First-principles data

Compound  System  Functional  Remark  Thermodynamic threshold (T = 0 K) [eV]
the gas-phase ion-pair formation e⁻ + GeH(NH2)3 → GeH(NH2)2⁺ + NH2⁻ + e⁻  -  PBE0-D3(BJ)//ωB97X-D3(BJ)  not checked against measurements  9.33
gas-phase dissociative ionization e⁻ + In(OiPr)2 → In(OiPr) + OiPr⁺ (rearranged) + 2 e⁻  -  ωB97M-V//ωB97X-D3(BJ)  not checked against measurements  6.79
gas-phase dissociative ionization e⁻ + SiMe2(OSiH3) → SiMe2⁺ + SiH3O + 2 e⁻  -  r2SCAN-D4//ωB97X-D3(BJ)  not checked against measurements  12.15
electron-impact ion-pair formation from gas-phase GaF$_{3}$(CO) producing GaF$_{3}$⁻ and CO⁺  -  PBE0-D3(BJ)//ωB97X-D3(BJ)  not checked against measurements  12.62
electron-impact fragmentation of SnCl$_{2}$(NH$_{2}$) gas into the cation SnCl(NH$_{2}$)⁺ and the atomic anion Cl⁻  -  B2GP-PLYP-D3(BJ)//ωB97X-D3(BJ)  not checked against measurements  7.34
dissociative attachment of a free electron to an isolated AsBr molecule producing As and Br⁻  -  PBE0-D3(BJ)//ωB97X-D3(BJ)  not checked against measurements  -0.52
gas-phase electron-impact dissociative ionization C$_{2}$F$_{5}$ + e⁻ → F⁺ + CF$_{3}$CF + 2e⁻  parent molecule: pentafluoroethyl radical  r2SCAN-D4//ωB97X-D3(BJ)  not checked against measurements  22.67
gas-phase DEA reaction HfHCl + e⁻ → HfCl⁻ + H  -  PBE0-D3(BJ)//ωB97X-D3(BJ)  not checked against measurements  2.36